Simulation summary

Within transition-state theory on PBE0-D3(BJ), the gas-phase reaction Ge(OMe)2 → GeH(OMe) + HCHO (remark: not checked against measurements; the saddle lies below the separated products) is found to have a log10 of the high-pressure rate constant in s⁻¹ (200 °C) of -5.8, a log10 of the high-pressure rate constant in s⁻¹ (300 °C) of -2.4 and a log10 of the high-pressure rate constant in s⁻¹ (400 °C) of 0.0.

the gas-phase reaction Zn(NiPr2)2 → Zn(NHiPr)(NiPr2) + propene was studied in transition-state theory on CCSD(T)//PBE0-D3(BJ) (remark: not checked against measurements), where its log10 of the high-pressure rate constant in s⁻¹ (200 °C) equals -14.9, its log10 of the high-pressure rate constant in s⁻¹ (300 °C) equals -9.9 and its log10 of the high-pressure rate constant in s⁻¹ (400 °C) equals -6.3.

Within transition-state theory on r2SCAN-D4//PBE0-D3(BJ), the gas-phase reaction SiH2(NEt2)2 → SiH3(NEt2) + EtN=CHMe (remark: not checked against measurements) is found to have a log10 of the high-pressure rate constant in s⁻¹ (200 °C) of -18.0, a log10 of the high-pressure rate constant in s⁻¹ (300 °C) of -12.6 and a log10 of the high-pressure rate constant in s⁻¹ (400 °C) of -8.7.

Within transition-state theory on CCSD(T)//PBE0-D3(BJ), the gas-phase reaction Mo(NMe2)4 → MoH(NMe2)3 + MeN=CH2 (remark: not checked against measurements; the saddle lies below the separated products; a ground state's spin is unsure; the products need a change of spin) is found to have a log10 of the high-pressure rate constant in s⁻¹ (200 °C) of 1.1, a log10 of the high-pressure rate constant in s⁻¹ (300 °C) of 3.6 and a log10 of the high-pressure rate constant in s⁻¹ (400 °C) of 5.1.